Within PBEsol + non-self-consistent spin-orbit coupling on rescaled r²SCAN geometries, a free-standing 0.43 nm diameter [100] nanowire of RhSi [Pnma] (6 atoms per repeat, as Rh3Si3, 300 K, current along the wire) (remark: not checked against measurements; partly reconstructed from the ideal cut) is found to have a ballistic conductance of 1.00 G₀, a ballistic conductance per cross-sectional area of 0.528 ×10¹⁵ S/m², a ratio to the bulk's ballistic conductance per area of 4.48 and a ratio to the bulk's conductivity (at the same constant relaxation time) of 11.7. Within RPBE on rescaled r²SCAN geometries, a free-standing 1.26 nm diameter [110] nanowire of MoSi2 [I4/mmm] (42 atoms per repeat, as Mo14Si28, 300 K, current along the wire) (remark: not checked against measurements; functionals differ widely on its moments; its moments gain little, and may vanish with more k-points) is found to have a ballistic conductance of 3.07 G₀, a ballistic conductance per cross-sectional area of 0.189 ×10¹⁵ S/m², a ratio to the bulk's ballistic conductance per area of 1.63, a ratio to the bulk's conductivity (at the same constant relaxation time) of 0.417 and a share of the ballistic conductance in the majority spin channel of 61 %.